| compound | symmetry | case | method | remark | result |
|---|---|---|---|---|---|
| beta-gold monoselenide | - | conduction-band electrons | HSE06 + SOC | - | thermopower at 600 K for a doping level of 1e+18 cm⁻³ -88 μV K⁻¹; thermopower at 600 K for a doping level of 1e+19 cm⁻³ -166 μV K⁻¹; thermopower at 600 K for a doping level of 1e+20 cm⁻³ -133 μV K⁻¹ |
| Bi$_4$SeS$_5$ | C2/m | - | r2SCAN + SOC | The undoped crystal's own electrons and holes change the coefficient by 10 μV/K or more up to 10¹⁸ per cm³ at 300 K, up to 10²⁰ at 600 K and up to 10²⁰ at 900 K, and the second set's often at heavier doping and lower temperature too. Those values, of which some even have their sign reversed, hang on the gap, and on giving electrons and holes the same relaxation time. r2SCAN usually makes a gap too narrow. HSE06 gives these bands a gap of 0.44 eV | ratio of electrical conductivity to relaxation time along the highest-conductivity axis at room temperature without doping 0.090 ×10¹⁸ per Ω m s; ratio of electrical conductivity to relaxation time along the highest-conductivity axis at 600 K without doping 2.5 ×10¹⁸ per Ω m s; ratio of electrical conductivity to relaxation time along the highest-conductivity axis at 900 K without doping 8.9 ×10¹⁸ per Ω m s; σ/τ (no doping, second principal direction, T = 300 K) 0.039 ×10¹⁸ per Ω m s; σ/τ (no doping, second principal direction, T = 600 K) 1.3 ×10¹⁸ per Ω m s; σ/τ (no doping, second principal direction, T = 900 K) 5.4 ×10¹⁸ per Ω m s |
| Cu$_2$ZnGeTe$_2$S$_2$ | C2 | - | r2SCAN | - | Fröhlich electron-phonon coupling parameter for holes 0.292; polaron binding energy E$_p$ (holes) 8.6 meV; polaron-renormalised hole mass 0.85 m_0; mean LO phonon frequency ω$_{LO}$ 29 meV |
| GeVO4 | Cmmm | - | r2SCAN+U | - | calculated E$_{gap}$ 1.35 eV |
| RbCu2VS4 | Ama2 | - | r2SCAN | - | elastic modulus c$_{44}$ 14.3 GPa; elastic modulus c$_{55}$ 11.8 GPa; elastic modulus c$_{66}$ 5.3 GPa |
| Co20Al3B6 | Fm-3m | at 300 K | r2SCAN | - | frequency at 50% cumulative lattice thermal conductivity 80 1/cm; frequency at 90% cumulative lattice thermal conductivity 167 1/cm |
| tungsten digermanide | I4/mmm | - | r2SCAN | - | W RMS displacement per axis at 0 K 0.027 Å; Ge RMS displacement per axis at 0 K 0.036 Å |
| InSnMoO$_6$ | P4$_2$nm | at 600 K | r2SCAN+U | - | cubic force at classical thermal amplitudes (% of harmonic) 20; percent of heat-carrying phonon scattering due to four-phonon processes 8; coherences' conductivity κ$_C$ as a percentage of total lattice thermal conductivity 9 |